DFT results

At the GGA-PBEsol level, wurtzite-type GaN with erbium substituted on 50% of the cation sites (zero stress, one Ga24Er24N48 SQS supercell, coherent switching path through the planar layered-hexagonal structure) (remark: not checked against measurements) shows a polarization switching barrier of 124.8 meV per formula unit, a ΔE between final and initial polarization states, E_final − E_initial, with dopants kept on their original sites of 5.4 meV per formula unit and a Psp (half the switching charge along c) of 90.2 μC/cm2.
According to GGA-PBEsol, polar orthorhombic (Pca21) HfO2 with uncompensated vacancies on 3.12% of the O sites (stress-free, Hf32O62 cell) (remark: not checked against measurements) has an average low-frequency dielectric constant at constant strain of 22.5, a tr(ε∞)/3 of 5.54, a low-frequency dielectric constant along [100], the long axis, at constant strain of 20.4, a strain-clamped static dielectric constant εbb of 24.9 and an ε33^S (static, polar axis c) of 22.4.
According to r²SCAN+rVV10, a freestanding (101)-oriented tetragonal HfO2 (P42/nmc) thin film with a thickness of 6 cation layers (indexed on a 3.6 × 3.6 × 5.2 Å cell, bare, doped with 1 Ti for Hf per 45 Å² cell, dopants in the outermost cation layer) (remark: not checked against measurements; includes the doped film's leaving its phase) has a mean CN_eff(Ti) of 3.6, an average bond length d_avg at the Ti site of 1.874 Å, an average Bader effective charge of Ti of 2.26 e and an average bond vector change in regions remote from the dopants of 0.49 Å.
According to transition-state theory on HSE06-D3(BJ)//r²SCAN+rVV10 with a ωB97M-V cluster correction, the reaction SiH3CH3(g) + H* → SiH2CH3* + H2(g) (exchange with a surface group; the two bonds swap partners) at a surface Ge atom next to Ge on hydrogen-terminated Si(001)-2×1 surface (2.36 nm² surface cell) (remark: not checked against measurements) has a common logarithm of the reaction rate in s⁻¹ per open site under 1 Torr of reactant gas at 400 °C of -12.0, a common logarithm of the reaction rate in s⁻¹ per open site under 1 Torr of reactant gas at 600 °C of -8.4, a common logarithm of the reaction rate in s⁻¹ per open site under 1 Torr of reactant gas at 800 °C of -6.1, a common logarithm of the reaction rate in s⁻¹ per open site under 1 Torr of reactant gas at 1000 °C of -4.5, a log10(kf/s⁻¹) at 400 °C starting from the adsorbed pre-reaction complex of -4.0 and a log10(kf/s⁻¹) at 600 °C starting from the adsorbed pre-reaction complex of -0.1.
At the r²SCAN level, Al (Fm-3m) (in shear on (001) along [110], other stresses relaxed) shows a volumetric strain at a shear strain of 1.4% of 0.0 %, a volumetric strain at a shear strain of 3.5% of 0.1 %, a volumetric strain at a shear strain of 7% of 0.5 %, a volumetric strain at a shear strain of 10.5% of 1.2 %, a volumetric strain at a shear strain of 14% of 2.0 % and a volumetric strain at a shear strain of 17.5% of 3.0 %.
According to ωB97M-V//ωB97X-D3(BJ), gaseous Ir(MeCp)⁺ (cation of: (methylcyclopentadienyl)iridium) has a spin multiplicity of the ground state of 2.
At the LAK on r²SCAN geometries level, an O atom (bonded to 3 In and 1 Zn; 3.36 Å from the defect) at interstitial H (charge -1; as H on metal; nearest metals In at 1.8 Å, In at 2.0 Å, Ga at 3.2 Å, In at 3.3 Å and Zn at 3.5 Å) in amorphous In-Ga-Zn oxide (In:Ga:Zn = 10:1:1) (remark: such values missed their lab check; a learned potential made the glass; usually not the lowest form at this charge) shows a ¹⁷O NMR quadrupolar coupling parameter C_Q of 1.51 MHz.
According to GGA-PBEsol, the band of the symmetric stretch of H bonded to two Ga (mixed with the antisymmetric stretch of H bonded to two Ga; one mode per cell) at the reacting site after the step H2O(g) → OH* + H* (at an adatom and the nearest rest atom (bare Ga and bare Ga)) on clean GaN(0001)-2×2 with Ga adatoms (1.0 nm² cell) (remark: not checked against measurements; the product may have lower forms) has an absolute IR intensity A per cell (E-field perpendicular to the surface) of 1.0 km/mol.
According to r²SCAN+rVV10, Ir(111) with adsorbed CO and no other surface species or termination layer (adsorbed as the whole molecule, 0.98 per square nanometre) has a shortest interfacial C-Ir bond, adsorbate C to substrate Ir of 1.83 Å and a maximum change in C–O bond length upon adsorption of 0.021 Å.
According to PBE0-D3(BJ) on r²SCAN+rVV10 geometries, the reaction In-O + H2O → In-OH + H-O of one molecule with one In-O bond in non-crystalline In2O3 (at one 2.07 Å bond selected for low transition-state and product energies, attacked In coordinated by 5 O, leaving O by 3 In, In–O–In angles of 90° and 143° to the breaking bond) (remark: not checked against measurements; a learned potential made the glass; other bonds change too; the search is unsure in glasses with a metal) has a pre-reactive complex energy relative to the separated reactants (free molecule and empty glass) of 0.20 eV.
At the r²SCAN level, an In atom (bonded to 6 O and 1 H; to 6 O without the defect; 2.00 Å from the defect) at interstitial H (charge -1; as H on metal; nearest metals In at 1.8 Å, In at 2.0 Å, Ga at 2.8 Å, In at 3.0 Å and Ga at 3.1 Å) in indium gallium oxide (amorphous, 3 In per 1 Ga) (remark: such values missed their lab check, which had only other elements; a learned potential made the glass; usually not the lowest form at this charge) shows a ¹¹⁵In NQCC (C_Q) of -249 MHz and a ηQ of 0.46.
According to LDA on r²SCAN+rVV10 geometries, a freestanding (101)-oriented tetragonal Hf0.5Zr0.5O2 (P42/nmc) thin film with a thickness of 6 cation layers (indices in the a, b, c = 3.6, 3.6, 5.2 Å setting, Hf/Zr alternating plane by plane, after adsorption of 2 H2O per side per 45 Å² cell) (remark: not checked against measurements) has a relative energy (references: bulk monoclinic P21/c and free H2O, 0 K) of 154.2 meV per cation and a bulk energy of the parent phase with respect to monoclinic P21/c bulk of 84.7 meV per cation.
According to r²SCAN, GaAs (F-43m) with Cd on 3.7% of the Ga sites (8.1×10²⁰ cm⁻³) (periodic array of neutral dopants, at the undoped r2SCAN lattice, no spin-orbit coupling) (remark: not checked against measurements) has a valence band maximum relative to the Fermi level in the undoped crystal with the same hole density and a uniform neutralising background of 0.251 eV.
At the GGA-PBEsol level, vacancy-assisted diffusion of substitutional boron on gallium sites in β-gallium sesquioxide (C2/m, #12) (path: the lowest for long-range travel along one line, charge -3) (remark: a rival form or path lies close; not checked against measurements) shows a lowest principal component of the activation elastic dipole tensor, transition state minus the orientation average of the ground state (positive if the crystal expands) of -6.0 eV, a ΔP2 (ΔP1 ≤ ΔP2 ≤ ΔP3), principal values of the saddle-point elastic dipole minus the orientation-averaged ground-state dipole, positive = expansive of 1.0 eV and a ΔP_max, largest principal elastic dipole of the transition state after subtracting the orientation-averaged ground-state dipole (positive for dilatation of the crystal) of 2.2 eV.
At the r²SCAN+rVV10 level, La–Si co-doped polar o-phase ZrO2 (Pca2_1) with La on 12.5% and Si on 6.25% of cation sites, compensated by vacancies on 3.12% of O sites (fully relaxed (zero stress), one Zr26La4Si2O62 SQS realization, single ferroelectric domain, Voigt axes 1 ∥ long lattice vector and 3 ∥ P counted from fluorite) (remark: not checked against measurements; the polar phase is strongly distorted; functionals disagree widely) shows a piezoelectric charge constant d33 of -1.7 pm/V and a thin-film piezoelectric coefficient d33,f along c, substrate-clamped of -3.62 pm/V.
According to r²SCAN+rVV10, a shorted capacitor of tetragonal (P4mm) PbTiO3 (001) between RuO2-ended SrRuO3(001) electrodes (17 cation planes thick, ending in PbO, at -2% biaxial strain, cubic perovskite SrRuO3 strained to fit the film, abrupt single-domain model, planes counted from the interface that the polarization points away from) (remark: not checked against measurements) has a mean net Bader charge on the cations of cation layer 7 of 1.43 e, a mean net Bader charge on the cations of cation layer 8 of 2.28 e, a mean net Bader charge on the cations of cation layer 9 of 1.43 e, a mean net Bader charge on the cations of cation layer 10 of 2.28 e, a mean net Bader charge on the cations of cation layer 11 of 1.43 e and a mean net Bader charge on the cations of cation layer 12 of 2.28 e.